DFT results

Calculations on a two-dimensional structure of WTeSe with DFT (PBEsol) yield a calculated Eg (direct) of 1.428 eV. With WC, we obtain for SrCaZr2O6 (I-42m) a calculated Eg (direct) of 3.703 eV. Calculations on rhombohedral LaGaO3 with GW (G₀W₀@PBE) yield a calculated Eg (direct) of 4.963 eV. When LaGaO3 (orthorhombic perovskite, Pnma) is measured, the band gap is 4.4 eV. Calculations on tetragonal strontium aluminum niobium oxide Sr2AlNbO6 (P4/mmm, no. 123) with LDA (VWN) yield a calculated Eg (direct) of 1.094 eV. Calculations on trigonal barium magnesium phosphide BaMg2P2 (P-3m1, no. 164) (+0.75% biaxial strain in the (0001) plane) with HSE06@PBE yield a calculated Eg (direct) of 2.558 eV. With r2SCAN meta-GGA, we obtain for TaNb2VO10 (Pm) (at 3 GPa) a calculated Eg (direct) of 1.571 eV. Calculations on tetragonal scandium gallium aluminum nitride ScGa2AlN4 (P-42m, no. 111) with SCAN yield a calculated Eg (direct) of 3.322 eV. With HSE06@PBE, we obtain for rhombohedral barium platinum oxide Ba4PtO6 (R-3c, no. 167) a calculated Eg (direct) of 3.533 eV. Calculations on monoclinic Tl2Y2S3O (Pm, no. 6) (on the lattice of K2Y2S3O) with PBE0@PBE yield a calculated Eg (direct) of 3.329 eV. Calculations on orthorhombic gallium aluminum nitride GaAlN2 (Pmn21, no. 31) with DFT (PBEsol) yield a calculated Eg (direct) of 2.900 eV. With GW (G₀W₀@LDA), we obtain for cubic perovskite KNbO3 (+1% biaxial strain in the (001) plane) a calculated Eg (direct) of 3.258 eV. Calculations on SnZnO2 (P4mm) with HSE06@PBE yield a calculated Eg (direct) of 2.500 eV.